{"compound": "MnFe3Ni6", "space_group": "P21/m", "method": "PET-OMat-S (machine-learned potential)", "formation enthalpy [eV atom⁻¹]": -0.06}
{"compound": "VPd9Zn2", "space_group": "P4/mmm", "system": "neutral missing Zn atom, 48-atom supercell, referenced to the pure elements", "method": "BEEF-vdW", "remark": "doubtful: it includes the strain energy of another functional's geometry", "E_f [eV]": 2.25}
{"compound": "ordered Mg0.5Hg0.5S(010)", "space_group": "Cm", "system": "d_slab = 5.7 Å", "method": "DFT-HSE06", "remark": "doubtful: it includes the strain energy of another functional's geometry", "surface energy σ [J m-2]": 0.30}
{"compound": "ordered ScHf0.25Zr0.75IrCo", "space_group": "P-43m", "method": "PET-OMat-S (machine-learned potential)", "formation enthalpy [eV atom⁻¹]": -0.70}